Simulation summary

We ran RPBE//rev-vdW-DF2 on cyclic CH₂CH₂CH₂CH₂CH₂CH₂CH₂CH adsorbed on the Rh(100) surface (remark: the same calculation in rev-vdW-DF2 missed its lab check) and found that its formation energy referenced to gas-phase CH₄ and H₂ is 7.86 eV.